Calculated properties

compound	symmetry	system	theory	remark	result
ordered Ge0.25Si0.75O2	Cmmm	N substitutional on O (site 3 of 3), doped with 6.25% nitrogen	r²SCAN	-	calculated widest gap in the density of states around E_F 1.940 eV; calculated ε(lowest unoccupied) − ε(highest occupied) 1.828 eV
Zn6S5Te	Cm	In substituting for Zn (site 5 of 6), 1 in 12	HSEsol	doubtful	calculated widest gap in the density of states around E_F 0.794 eV; cell spin magnetic moment 0.000 μB; maximum local spin moment 0.000 μB
wurtzite-derived zinc silicon nitride	-	Ga substitutional on Si, doped with 25% gallium	GGA-PBE	doubtful: the moment doesn't fit the electron count, so bands are partly filled on this k-mesh	calculated widest gap in the density of states around E_F 2.719 eV; calculated ε(lowest unoccupied) − ε(highest occupied) 0.000 eV
Na3ClI2	P-3m1	neutral Na-site vacancy (next to 3 Cl and 3 I), 24-atom host supercell	LDA	doubtful: the moment doesn't fit the electron count, so bands are partly filled on this k-mesh	calculated widest gap in the density of states around E_F 3.342 eV; calculated ε(lowest unoccupied) − ε(highest occupied) 0.000 eV
potassium molybdate	Fd-3m	vanadium substitutional on Mo, doped with 25% vanadium	r²SCAN	-	calculated widest gap in the density of states around E_F 4.007 eV; calculated ε(lowest unoccupied) − ε(highest occupied) 0.207 eV
Zn2HgMgTe4	P-4m2	-	HSEsol	-	calculated widest gap in the density of states around E_F 1.387 eV; calculated ε(lowest unoccupied) − ε(highest occupied) 1.387 eV
SnCdMgSiO6	R3	Au substitutional on Mg, substitution level 1/4	GGA-PBEsol	-	calculated widest gap in the density of states around E_F 0.809 eV; calculated ε(lowest unoccupied) − ε(highest occupied) 0.000 eV
ordered Ge0.5Si2.5N4	Pm	Sb substitutional on Si (site 5 of 5), doped with 20% antimony	r2SCAN+D3(BJ)	-	calculated widest gap in the density of states around E_F 0.595 eV; calculated ε(lowest unoccupied) − ε(highest occupied) 0.000 eV